Calculated properties

| formula | system | theory | remark | initial-state O 1s core-level binding energy shift relative to the O average in the defect-free film [eV] | initial-state oxygen 1s core-electron binding energy minus that of the same atom without the defect [eV] |
|---|---|---|---|---|---|
| a-InGaZnO4 at a low density of 5.53 g/cm³ | O atom (bonded to 2 In and 1 Zn; to 3 In without the defect; 1.62 Å from the defect) at an O vacancy (charge +2; the missing O was bonded to 1 In, 1 Ga and 1 Zn; nearest metals Zn at 2.4 Å, In at 2.5 Å, Ga at 2.7 Å, Zn at 3.0 Å and In at 3.2 Å) | r2SCAN | not checked against measurements; a learned potential made the glass; without the cell's charged background, about 0.2 eV higher per unit of positive charge; with the core hole its sign may differ | 0.10 | 0.17 |